Calculated properties

Formula & System & Functional & Remark & Core-level Al 2p3/2 binding energy (from the vacuum level of the adsorbate-free surface, calibrated to one measured line) [eV] \\
\hline
hydroxylated (1-102)-oriented α-Al2O3 slab with 4.1 singly coordinated and 4.1 bridging OH groups per nm² & Al atom (in C2H6Al; bonded to 2 C, and to 2 O of the surface) of reacted AlMe3 (split into C2H6Al (on Al and O) and CH3 (on Al)), coverage 0.82 per nm² & r2SCAN ΔSCF on r2SCAN+rVV10 geometries & its lab check passed, but had no case like this; its calibration, in a metal, may not carry over; other products may be lower & 79.08 \\